DFT results

- 4H-SiC (P6_3mc), substitutional La on the C site, site 2b, first coordination shell 4 × Si, average site–Si distance 1.88 Å: r²SCAN with HSE06 band edges (remark: a charge may not be stable; this method missed its lab check) highest stable charge 5 e
- HfO2 (Pca2_1), substitutional Zr on the Hf site: r²SCAN with HSE06 band edges (remark: a further charge may be stable) highest stable charge 0.00 e